First-principles data

Experimentally, YbB12 (phase not stated) has a work function of 4.2 eV (compact sample, effective value at 1900 K, thermionic emission).
Q: What does r²SCAN+SOC give for the (001) facet of cubic ytterbium dodecaboride (YbB₁₂) in Fm3̄m (11.2 Å thin film)?
A: The electron work function is 5.16 eV.